First-principles data

We ran r2SCAN on HSE06 geometries on interstitial Ta in zinc-blende GaAs (charge +1, spin 1, about C3v symmetry, nucleus: As with 4 Ga at 2.38 to 2.46 Å, 5.08 Å from the atom with the most spin, mean of 3 alike) (remark: the isotropic part lacks core polarization; in a test radical the isotropic part was over 25% off the all-electron value) and found that its isotropic ⁷⁵As hyperfine coupling a is 24.3 MHz and its axial ⁷⁵As hyperfine coupling b (A∥ = a + 2b) is 1.33 MHz. When PtF5(ads) → PtF4(ads) + F(ads) on the Pt(111) surface is calculated with optB88-vdW//rev-vdW-DF2 (remark: this method puts whole depositions too far uphill), the reaction energy (each species adsorbed separately) is -0.47 eV. When an O atom (bonded to 1 In, 1 Ga and 1 Zn; 2.62 Å from the defect) at interstitial H (charge -1; as H on metal; nearest metals Ga at 1.8 Å, Zn at 1.8 Å, Zn at 2.8 Å, In at 2.9 Å and Ga at 3.1 Å) in amorphous In-Ga-Zn oxide (In:Ga:Zn = 1:3:2) is calculated with HSE06 on r2SCAN geometries (remark: such values missed their lab check; a learned potential made the glass; usually not the lowest form at this charge), the quadrupole coupling C_Q of ¹⁷O is 5.66 MHz. We ran HSE06 ΔSCF on r2SCAN geometries on Hf on the Zr site complexed with Sc on the Zr site in monoclinic ZrO2 (P2_1/c) (charge -1, atom: O with 2 Zr at 2.13 to 2.24 Å, 1 Hf at 2.20 Å and 1 Sc at 2.21 Å, 2.2 Å from the defect) (remark: such values missed their lab check) and found that its core-level O 1s binding-energy shift (relative to the same site in the perfect crystal) is -0.41 eV and its core-level O 1s binding-energy shift (relative to the mean over O's sites in the perfect crystal) is -0.16 eV. When the reaction Si-H* + SiH2(NEt2)2 → Si-SiH2(NEt2)* + HNEt2 (ligand exchange on a hydrogen-ended surface) on Si0.5Ge0.5(100)-(2×1), with one H on each dimer atom (1.22 nm² cell) is calculated with r2SCAN+rVV10 (remark: one random arrangement of the alloy), the zero-point correction to the adsorption energy before reaction is 0.01 eV and the zero-point correction to the reaction energy (from the separated reactants to the separated products) is 0.07 eV. We ran r2SCAN meta-GGA on the F dopant at the O site of amorphous In-Zn-O with cation ratio In:Zn = 1:1 (O site originally coordinated by three Zn at 1.92, 1.96 and 2.04 Å and one In at 2.21 Å) (remark: a learned potential made the glass; not checked against measurements; one site in one model; includes a lasting rearrangement of the glass) and found that its Fermi level, counted upwards from the conduction band minimum, at which the ion takes two electrons and parts into a neutral O vacancy and a distant ion (charge +1) is 1.06 eV. When the reaction of the HF2⁻ anion with Si(OSiH3)F2–OSiH3 (model compound for SiO2) that cleaves the Si–O linkage in water (no further explicit waters, etchant at 1 mol/L, associative path) is calculated with PBE0-D3(BJ)/SMD//B3LYP-D4 (remark: this method missed its lab check; with so few waters the separated reactants lie too high, so the etchant seems too reactive), the Gibbs energy of the third transition state relative to the separated reactants (Si-O breaks, 25 °C) is 4.7 kJ/mol and the Gibbs energy of the product complex relative to the separated reactants (25 °C) is -19.1 kJ/mol. When an interstitially incorporated O2 molecule in amorphous gallium-zinc oxide (Ga:Zn molar ratio of 1:2) (at a void-side site where it stays a triplet O2 at charge 0, held by O–Zn bonds of 2.46 Å and 2.36 Å) is calculated with HSE06 hybrid DFT (remark: a learned potential made the glass; not checked against measurements, and a related check on crystals missed; one site in one model), the effective correlation energy U is 0.55 eV. When a metal with a share of the trapped electrons at interstitial H (charge -1; with two electrons trapped on metals) in amorphous mixed oxide of indium, gallium and zinc in the atomic proportions 3:1:1 is calculated with r2SCAN meta-GGA (remark: such values missed their lab check; a learned potential made the glass; most sites may ionize in a larger cell; some sites aren't minima in HSE06; some sites include a lasting rearrangement of the glass; most sites are probably less stable than at charge +1), the size of the quadrupole coupling C_Q of ⁶⁷Zn (mean over 8 sites where that is Zn) is 20.4 MHz, the size of the quadrupole coupling C_Q of ⁶⁷Zn (lowest of 8 sites where that is Zn) is 10.5 MHz, the size of the quadrupole coupling C_Q of ⁶⁷Zn (highest of 8 sites where that is Zn) is 32.9 MHz and the scatter (1σ) of the size of the quadrupole coupling C_Q of ⁶⁷Zn (over 8 sites where that is Zn) is 7.8 MHz. We ran HSE06 hybrid DFT on Pt on the Al site in α-Al2O3 (R-3c) (charge 0, spin 1/2, about C1 symmetry, nucleus: Al with 6 O at 1.84 to 1.99 Å, 2.81 Å from the atom with the most spin) and found that its quadrupole coupling eQVzz/h of ²⁷Al is 1.75 MHz, its field-gradient asymmetry η is 0.83, its net spin on the atom (in its Voronoi cell) is -0.002 electrons, its net s spin on the atom (in its PAW sphere) is -0.001 electrons, its net p spin on the atom (in its PAW sphere) is -0.001 electrons and its net d spin on the atom (in its PAW sphere) is -0.001 electrons. When Cd on Ga's site next to Mn on Ga's site in wurtzite GaN (P63mc) (charge +1, spin 1, about Cs symmetry, nucleus: Mn with 4 N at 1.74 to 1.83 Å, part of the defect and with the most spin) is calculated with HSE06 hybrid DFT (remark: transition-metal guests' couplings missed their lab check; the orbital term is left out, and may be large), the isotropic ⁵⁵Mn hyperfine coupling a is -71.6 MHz and the axial ⁵⁵Mn hyperfine coupling b (A∥ = a + 2b) is -15.1 MHz. When the etch step (*CH2)SiF3 + H2O(g) → *CH3 + SiF3(OH)(g) (H2O breaking the last Si-C back bond) on hydroxylated α-cristobalite SiO2(101) (4.9 OH/nm², single silanols) (1.63 nm² surface cell) is calculated with HSE06-D3(BJ)//r2SCAN+rVV10 (remark: not checked against measurements), the adsorption energy before reaction (negative if bound) is -0.57 eV, the reaction energy (from the separated reactants to the separated products) is -0.57 eV, the reaction energy (from the separated reactants to the separated products, at the best site found) is -0.63 eV, the reaction energy (from the separated reactants to the adsorbed products, before desorption) is -1.26 eV and the desorption energy of the gaseous product is 0.69 eV. When B on the Si site complexed with N on the O site in HfSiO4 (I4_1/amd) (charge state -1, total spin 1/2, point group approx. Cs) is calculated with HSE06 hybrid DFT, the net spin on all the B atoms is 0.00 electrons, the net spin on all the Hf atoms is 0.00 electrons, the net spin on all the N atoms is 0.87 electrons, the net spin on all the O atoms is 0.13 electrons and the net spin on all the Si atoms is 0.00 electrons. When the reaction Zr(CH3CH(CH2)CH3)CpCl2* + H* → ZrCpCl2* + CH3CH(CH3)CH3* on Al-terminated D023-ZrAl3(110) is calculated with rev-vdW-DF2 (remark: this method puts whole depositions too far uphill), the reaction energy (each species adsorbed separately) is -0.99 eV. When a Zn atom (bonded to 5 O; to 4 O without the defect; 2.50 Å from the defect) at interstitial H (charge -1; as a hydroxyl; nearest metals Zn at 2.5 Å, Ga at 2.5 Å, Ga at 2.6 Å, Ga at 2.6 Å and Ga at 2.8 Å) in amorphous ternary oxide containing gallium and zinc in a mole ratio of 5 to 1 is calculated with LAK on r2SCAN geometries (remark: such values missed their lab check; a learned potential made the glass; metals trap two of the electrons), the quadrupole coupling C_Q of ⁶⁷Zn is 19.7 MHz. We ran rev-vdW-DF2 on an ordered monolayer of the carboxylic acid C9H18O2 (R-COOH → RCOO* + ½ H2, R = octyl) on bare Ni(111) (4.81 molecules per nm², 1 per cell) and found that its number of gauche bonds in the tails is 0 per cell, its mean number of bonds to the surface is 2 per molecule and its mean bond length from the molecule's O to the surface's Ni is 1.94 Å.